First-principles data

According to r2SCAN, N substituting for O (6-fold site) in SrRuO3 (I4/mcm) (16.7% N) has a density of electronic states g(E) within roughly 0.4 eV on either side of the Fermi level of 0.290 states/eV per atom, a spin polarization ratio near the Fermi energy of -63.53 %, a total spin moment per cell of 1 μ_B and a largest atomic spin magnetic moment of 0.369 μ_B. According to PBEsol, InAl3C3 (P-6m2) has a density of electronic states g(E) within roughly 0.4 eV on either side of the Fermi level of 0.261 states/eV per atom. At the PBEsol level, a neutral W antisite on the Mo site in WMoN2 (P-6m2) (36-atom cell) shows a density of electronic states g(E) within roughly 0.4 eV on either side of the Fermi level of 0.526 states/eV per atom. At the LDA level, Nb2CN (P-6m2) shows a density of electronic states g(E) within roughly 0.4 eV on either side of the Fermi level of 0.477 states/eV per atom. According to LDA, a neutral native N interstitial in Hf3Zr3C2N2 (P1) (30-atom cell) has a density of electronic states g(E) within roughly 0.4 eV on either side of the Fermi level of 0.392 states/eV per atom. At the PBE level, a neutral Al vacancy (site 4 of 4) in TiTaAl4 (Amm2) (36-atom cell) shows a density of electronic states g(E) within roughly 0.4 eV on either side of the Fermi level of 0.463 states/eV per atom. At the PBEsol level, a neutral Si-on-Ge antisite (next to 3 Ge and 1 Pb) in PbSiGe2 (P3m1) (32-atom cell) (remark: doubtful) shows a density of electronic states g(E) within roughly 0.4 eV on either side of the Fermi level of 0.136 states/eV per atom. According to PBEsol, MgCd5 (P-62m) has a density of electronic states g(E) within roughly 0.4 eV on either side of the Fermi level of 0.270 states/eV per atom, an intraband plasma frequency ω_p (isotropic average) of 6.493 eV, an ab-plane unscreened plasma frequency of 5.853 eV, a ħω_p,c of 7.613 eV, a (ρλ)_avg over directions of 14.28 10⁻¹⁶ Ω m² and a product of resistivity and electron mean free path in the ab plane of 16.58 10⁻¹⁶ Ω m².